monoclinic Ba2LaNbO6 [#12], +1% isotropic strain within the (001) plane / PBEsol / lattice constant a: 10.58 Å / lattice constant b: 6.115 Å / lattice constant c: 6.128 Å / density: 6.216 g/cm³ / mean distance to the nearest neighbour: 2.175 Å / shortest distance from Ba to its first shell of neighbours: 2.674 Å